Simulation summary

At the ωB97M-V/SMD//B3LYP-D4 level, the TS for cleavage of the Zr-O bond of the ZrO2 cluster model Zr(OH)3-OZr(OH)3 by acid hydrolysis with aqueous H3O⁺ (6 further explicit waters, etchant at 1 mol/L, hydrolysis; at this point: Zr-O forms and Zr-O breaks) shows a Zr-O Wiberg bond order (bond to the leaving group) of 0.09, an intrinsic atomic orbital charge on the central Zr of 1.74 e, an intrinsic atomic orbital charge on the leaving O of -0.82 e and a Zr-O Wiberg bond order (forming bond) of 0.29.
According to ωB97M-V/SMD//B3LYP-D4, the second intermediate in the aqueous cleavage of the Zr-O bond of ZrF3-OSi(OH)3 (a cluster model of a silicate of Zr) by HF2⁻ (3 further explicit waters, etchant at 1 mol/L, a path on which the metal first binds the new group; at this point: with the bond whole and a new group other than water on the metal) has a Zr-O Wiberg bond order (bond to the leaving group) of 0.65, an intrinsic atomic orbital charge on the central Zr of 1.84 e and an intrinsic atomic orbital charge on the leaving O of -0.99 e.